First-principles data

Within rev-vdW-DF2, the CHCHCHCHC adsorbate on Ru(10-11) is found to have a d_min(C–Ru), adsorbate C to surface Ru of 2.04 Å, a longest C–C bond in the adsorbed species of 1.46 Å and a length of the longest C-H bond within the adsorbed species of 1.14 Å.